Simulation summary

amorphous oxide of Ga and Zn in the atomic ratio 1:1, Zn atom (neighbours O at 1.90, 1.95, 2.02 and 2.02 Å; nearest metal Ga at 2.81 Å; 2.21 Å from the defect) at an O vacancy (charge +2; the missing O was bonded to 1 Ga and 2 Zn; nearest metals Ga at 1.8 Å, Zn at 2.1 Å, Zn at 2.2 Å, Ga at 3.2 Å and Zn at 3.5 Å)
functional: HSE06 ΔSCF on r²SCAN geometries
remark: not checked against measurements; a learned potential made the glass; without the cell's charged background, about 0.2 eV higher per unit of positive charge
Zn 2p core-level shift (CLS) from the mean Zn binding energy in the pristine film: 0.09 eV

CH2CHCH2 adsorbed on Mo(321)
functional: rev-vdW-DF2
minimum adsorbate–surface C–Mo distance: 2.20 angstrom
maximum C-H bond length within the adsorbate: 1.11 angstrom
intramolecular C–C bond length of the adsorbed species: 1.45 angstrom

Ruddlesden-Popper Sr$_3$Ti$_2$O$_7$ with 2 La_Sr + 2 Sc_Ti in a supercell of 2 formula units, lowest arrangement found, stress-free, space group P-1, the ideal Ruddlesden-Popper cell's axes a ≤ b
functional: PBEsol on r²SCAN+rVV10 geometries
remark: not checked against measurements
average strontium Born charge along a: 2.48 e
mean strontium dynamical effective charge along the b axis: 2.50 e
avg. Sr Born effective charge (BEC, cc component): 2.59 e
average lanthanum Born charge along a: 3.81 e
mean lanthanum dynamical effective charge along the b axis: 3.83 e
avg. La Born effective charge (BEC, cc component): 4.44 e

gaseous c-C4F6⁺, doublet, cation of: hexafluorocyclobutene
functional: ωB97X-D3(BJ)
energy of zero-point vibrations: 1.109 eV

4H-SiC (space group No. 186), F-for-C substitution, 4H host, defect of charge -1 at the C site having 4 Si atoms between 1.88 and 1.90 Å away
functional: r2SCAN
remark: such values missed their lab check
initial-state C 1s ΔBE referenced to the defect-free host (1 atom, distance to defect center 2.6 Å, algebraic minimum over 2 nonequivalent sites at that distance): -0.47 eV
initial-state ΔE$_B$(C 1s) w.r.t. perfect crystal (avg. of 2 atoms at r = 2.6 Å from defect center, higher-valued of 2 site types at this r): -0.30 eV
initial-state C 1s core-level shift ΔE$_B$ with respect to the perfect crystal for the atom at 2.9 Å from the defect centre: 0.10 eV
initial-state C 1s core-level shift ΔE$_B$ with respect to the perfect crystal for the atom at 3.0 Å from the defect centre: 0.06 eV
initial-state C 1s core-level shift ΔE$_B$ with respect to the perfect crystal for the atom at 3.1 Å from the defect centre: 0.05 eV
initial-state C 1s core-level shift ΔE$_B$ with respect to the perfect crystal for the atom at 3.2 Å from the defect centre: -0.38 eV

2H-MoS$_2$ (space group P63/mmc) with Nb replacing 4.17% of the Mo atoms (7.7×10²⁰ cm⁻³), bulk layered material, ordered neutral dopants, lattice constants fixed at pristine r2SCAN+rVV10 values, SOC neglected
functional: TASK on r²SCAN+rVV10 geometries
remark: not checked against measurements
hole–dopant scattering potential (rms matrix element × cell volume) for states 0.66 Å⁻¹ apart and 0.62 eV from the band edge: 89 eV Å³

bare (0001) surface of α-Al$_2$O$_3$, ordered monolayer of the carboxylic acid C9H18O2 (R-COOH → RCOO* + H*, R = octyl, H* on a surface anion), 2.56 molecules per square nanometre, with 1 in the computational cell
functional: BEEF-vdW on rev-vdW-DF2 geometries
remark: not checked against measurements
average reaction energy per adsorbate (uncoated surface and gas as reference, negative = favourable): -2.62 eV

dissociation of adsorbed OC(O)CC(O)CFO into adsorbed OC(O)CC(O)CO and F on Cu(111)
functional: optB88-vdW//rev-vdW-DF2
remark: the same calculation in rev-vdW-DF2 missed its lab check; a lower path, on which other bonds change too, may exist
reaction barrier measured from the adsorbed reactant: 1.19 eV

amorphous InGaZnO4 of low density (5.53 g/cm³), O atom (bonded to 2 In and 1 Ga; 3.99 Å from the defect) at interstitial H (charge -1; as H on metal; nearest metals Ga at 1.5 Å, Ga at 2.5 Å, Ga at 2.6 Å, Zn at 3.2 Å and Ga at 3.4 Å)
functional: r2SCAN
remark: not checked against measurements; a learned potential made the glass; usually not the lowest form at this charge; includes a lasting rearrangement of the glass; without the cell's charged background, about 0.2 eV higher per unit of positive charge; with the core hole its sign may differ
initial-state O 1s core-level binding energy shift relative to the O average in the defect-free film: -0.06 eV
initial-state oxygen 1s core-electron binding energy minus that of the same atom without the defect: -0.39 eV

NiAl(110) surface carrying 13.0 adsorbed oxygen atoms per nm², with no adsorbates beforehand, reaction O(g) → O(surface), 0.92 nm² supercell
functional: rev-vdW-DF2//r²SCAN+rVV10
remark: r2SCAN+rVV10 missed its lab check; a rebuilt layer, which a real surface needn't reach; r2SCAN+rVV10's magnetism here may be an artefact
coverage-averaged reaction energy, 0 → this coverage: -7.01 eV

amorphous SiO2 with 4.1 Si-CH3 per nm², etch step (*O)3Si(CH3) + H2O(g) → (*O)2Si(CH3)(OH) + *OH (H2O breaking the Si-O back bond), at the Si that starts bonded to O at 1.61, O at 1.64, O at 1.66 and C at 1.84 Å, whose 1.66 Å bond breaks, 1.45 nm² cell
functional: HSE06-D3(BJ)//r²SCAN+rVV10 with a ωB97M-V cluster correction
remark: r2SCAN+rVV10 missed its lab check on barriers; may include the release of crowding strain; one patch of a glass that a learned potential made; one site of one small amorphous model
ΔE‡ relative to the adsorbed reactants: 1.69 eV
transition-state energy relative to the separated reactants: 1.30 eV
activation energy of the reverse reaction: 2.34 eV

H interstitial in amorphous In-Ga-Zn-O (In:Ga:Zn = 2:1:1), model 1 (171 atoms/cell), Fermi level at E$_C$, reservoir ½H$_2$
functional: r2SCAN
remark: a learned potential made the glass; not checked against measurements; includes a lasting rearrangement of the glass
lowest formation energy over all sites for a hydroxyl next to two trapped electrons at charge -1: 0.28 eV

single Ru adatom on the W(110) surface alloy with 25 at.% Pt in the outermost layer
functional: r²SCAN+rVV10
remark: the added element's arrangement is assumed
nearest-neighbor W distance at the lowest-energy site: 2.38 angstrom
height h at the preferred adsorption site, above the top atom of the clean surface: 1.79 angstrom
Bader charge at the preferred adsorption site: -0.53 e
magnitude of the Hirshfeld atomic spin population N↑ − N↓ of the adatom at the minimum-energy site: 0.00 Bohr magnetons

bare ruthenium(0001), reaction C4H7O2* → C4H7O* + O* at a full inhibitor layer of butanoic acid (bound by nPrCOOH → C4H7O2* + ½ H2; 6.3 per nm²), surface cell area 1.57 nm²
functional: r²SCAN+rVV10
d$_{TS}$(C–O) of the bond cleaved in the reaction: 1.75 angstrom
lower bound on ν$_{imag}$ of the transition state: 408 cm⁻¹
ZPVE contribution to the activation energy: -0.09 eV

cubic rocksalt (B1) Al$_{0.75}$Sc$_{0.25}$N with 4.17% indium substitution on the cation sublattice, relaxed lattice parameters and positions (zero stress), one Al$_{34}$Sc$_{12}$In$_2$N$_{48}$ SQS, no configurational averaging
functional: r²SCAN+rVV10
average effective coordination number of Al: 5.8
mean interatomic distance from Al to its bonded neighbors: 2.064 angstrom
average effective coordination number of Sc: 5.9
mean interatomic distance from Sc to its bonded neighbors: 2.160 angstrom
average effective coordination number of In: 5.9
mean interatomic distance from In to its bonded neighbors: 2.183 angstrom

layered hexagonal AlN co-doped with 25 cat% Mg and 25 cat% Hf, held flat, relaxed lattice parameters and positions (zero stress), one Al$_{24}$Mg$_{12}$Hf$_{12}$N$_{48}$ SQS, no configurational averaging
functional: PBEsol
remark: the same calculation in HSE06 missed its lab check
calculated band-gap energy (counting any defect levels): 1.2 eV

a free-standing (101) film of 8 cation layers cut from polar orthorhombic (Pca21) HfO2, polar axis c, 1×2 cell, with 3 × (OH⁻ added on the positive face and H⁺ added on the negative face) per 73 Å² cell
functional: PBEsol on r²SCAN+rVV10 geometries
remark: not checked against measurements; sensitive to the arrangement of H
electron potential energy in vacuum outside the positive polar surface minus that outside the negative one: 0.77 eV

saddle point of the gas-phase SiCl(CH$_3$)$_3$ + Si(NH$_2$)(OSiH$_3$)$_3$ → Si(CH$_3$)$_3$(NH$_2$) + SiCl(OSiH$_3$)$_3$ reaction, singlet path, step 2 of 2; second reactant: a molecular model of an amino group on oxide; surface modeled: silicon oxynitride
functional: ωB97X-D3(BJ)
r_Si–Cl (bond cleaved in the reaction): 3.73 angstrom
Si-Cl Mayer bond order (bond broken by the reaction): 0.03
r_Si–N (bond cleaved in the reaction): 1.84 angstrom
Si-N Mayer bond order (bond broken by the reaction): 0.85
r(Si–N) for the bond made in the reaction: 1.85 angstrom
Si-N MBO (bond formed on reaction): 0.84

the reaction Ti(N(CH3)2)2(NH3)Cl* → Ti(N(CH3)2)2(HCl)(NH2)* on N/Ti-terminated TiN(100)
functional: harmonic transition-state theory on rev-vdW-DF2
remark: this method missed its lab check on barriers
log10 k$_{fwd}$ (s⁻¹) at 200 °C: -2.5
log10 k$_{fwd}$ (s⁻¹) at 300 °C: 0.4
log10 k$_{fwd}$ (s⁻¹) at 400 °C: 2.4

Al_Hf at the 180° domain wall on (010) in polar orthorhombic Hf$_{0.5}$Zr$_{0.5}$O$_2$ (space group Pca2_1), X$_2$^- mode changes sign across the DW, polar layers unshifted (locally Pbca), [001] layered cation ordering, q = -1, site (0, 0, 0) in the nonpolar reference cell, 1 defect/53 Å² of DW, DW motion by O shifts across the cation plane
functional: r²SCAN on r²SCAN+rVV10 geometries
remark: not checked against measurements
barrier to domain-wall motion in the defect-free reference, same wall area: 0.774 eV

reaction Al(CH3CH(CH2)CH3)(N(CH3)2)* → Al(N(CH3)2)* + CH3CH(CH2)CH3* on Al-terminated Al3Ti(110)
functional: harmonic transition-state theory on rev-vdW-DF2
remark: this method missed its lab check on barriers
log10 k$_{fwd}$ (s⁻¹) at 200 °C: 3.3
log10 k$_{fwd}$ (s⁻¹) at 300 °C: 4.9
log10 k$_{fwd}$ (s⁻¹) at 400 °C: 6.0

elementary step CH$_3$NH$_2$* → CH$_3$NH* + H* at the Al/Ir-terminated (110) surface of IrAl
functional: rev-vdW-DF2
remark: this method missed its lab check
reaction barrier measured from the adsorbed reactant: 1.02 eV
TS energy vs. gas-phase reactant: -0.12 eV

gas-phase reaction CHICO → CHI + CO
functional: rev-vdW-DF2//PBE0-D3(BJ)
remark: not checked against measurements; a ground state's spin is unsure
enthalpy of reaction at 298 K: 301.5 kJ mol⁻¹

dissociation of gaseous RuF(CO)$_4$ into RuF(CO)$_3$ and CO
functional: ωB97M-V//ωB97X-D3(BJ)
remark: not checked against measurements
bond dissociation energy D_0: 0.83 eV

orthorhombic RbHg$_2$ (space group No. 74), r²SCAN geometry, a < b < c setting
functional: HSE06
average Fermi velocity: 6.79 ×10⁵ m/s

β-Si$_3$N$_4$(0001) with NH$_2$ and NH coverages of 6.0 and 6.0 nm⁻², band of the rock of CH3 bonded to Si (the highest in wavenumber of 3 such; 2 modes per cell) at the reacting site after the step N-H* + SiMe2(NMe2)2 → N-SiMe2(NMe2)* + HNMe2, 1.5 nm² surface cell
functional: r²SCAN+rVV10
remark: the product may have lower forms
weight of the assigned motion in the band: 59 %

N-incorporated SiO$_2$ on Si(001), Si atom (bonded to 1 H at 1.46 Å and 3 O at 1.63 Å; 5.8 Å into the amorphous SiO2 from the interface) in a stack
functional: HSE06
remark: one small model of the interface
ground-state intrinsic atomic orbital (IAO) charge on the silicon atom: 1.58 e

the bcc Mo(110) / fcc Rh(111) junction, listed from the bottom up, matched at 5:6 surface cells, strained by up to 2.2%, each crystal's close-packed rows turned from the last one's by 19°
functional: LAK + Landauer transport
remark: the same calculation in r2SCAN missed its lab check; an idealized interface
resistance-area product: 1.17 fΩ m²
average electron reflection coefficient, incident from the bottom Mo: 49.9 %
electron reflection coefficient R (mean), top Rh side incidence: 76.3 %
area-normalized Landauer conductance: 0.5390 ×10¹⁵ S/m²

dissociative attachment of a free electron to CF$_3$I (gas phase, products CF$_3$⁻ and I)
functional: CCSD(T)//ωB97X-D3(BJ)
remark: not checked against measurements
0 K thermochemical limit for the reaction: 0.48 eV

surface reaction H$_2$O(ads) + Cl(ads) → HCl(ads) + OH(ads) on the Si-terminated (011) surface of MnP-type RhSi (lattice parameters b < a < c)
functional: harmonic transition-state theory on r²SCAN+rVV10//rev-vdW-DF2
remark: the same calculation in rev-vdW-DF2 missed its lab check on barriers
log10 k$_b$ (s⁻¹ per site, unit coverages) at 300 °C: 11.8

monoclinic (P21/c) ZrO2 with Y on 6.25% of the cation sites and F on 3.12% of the anion sites, stress-free, one quasi-random Zr30Y2O62F2 cell
functional: r²SCAN+rVV10
mean Bader charge on Y atoms: 2.25 e
mean Bader charge on Zr atoms: 2.68 e
mean Bader charge on O atoms: -1.34 e
mean Bader charge on F atoms: -0.81 e

the gas-phase dissociative electron attachment e⁻ + Ir(O2CH)2 → Ir(O2CH) + O2CH⁻
functional: B2GP-PLYP-D3(BJ)//ωB97X-D3(BJ)
remark: not checked against measurements; a ground state's spin is unsure
0 K thermochemical limit for the reaction: 1.58 eV